Simulation summary

When Ag2LiAsS4 in I-42m, no. 121 is calculated with r2SCAN meta-GGA, the occupied S 3p band centre relative to the VBM is -2.91 eV.
When AuCuO2 in P63/mmc, no. 194 is calculated with r2SCAN meta-GGA, the Im ε_inter at ħω = 0.5 eV is 7.5, the Im ε_inter at ħω = 0.75 eV is 17, the Im ε_inter at ħω = 1 eV is 31, the Im ε_inter at ħω = 1.25 eV is 8.9, the Im ε_inter at ħω = 1.5 eV is 4.5 and the Im ε_inter at ħω = 2 eV is 7.1.
We ran r2SCAN meta-GGA on AuPtMg4La2 in Amm2, no. 38 and found that its real part of the dielectric function at 633 nm is -7.1 and its Im(ε) at 633 nm is 22.
When MnCoSr2O6 in I4/mmm, no. 139 is calculated with r²SCAN+U, the abs(C_Q) for Co is 152 MHz, the highest pure quadrupole resonance frequency of cobalt is 32.5 MHz, the V_zz at the Mn nucleus is 2.20 ×10²¹ V/m², the EFG asymmetry (Mn) is 0.00, the abs(C_Q) for Mn is 17.6 MHz and the highest pure quadrupole resonance frequency of manganese is 5.27 MHz.